Computed values

Task: estimate the RPBE on r²SCAN+rVV10 geometries result for a shorted MIM capacitor with a wurtzite AlN(0001) dielectric and Al(111) electrodes (8 cation planes thick, fcc Al strained to fit the film, abrupt single-domain model, polarized from bottom to top, with one N vacancy in the layer of cation plane 3 from the bottom, one per 58 Å², neutral cell) (remark: not checked against measurements; an electrode reconstructed).
Answer: vacancy formation energy (relative to N2 at 0 K, uncorrected) 4.60 eV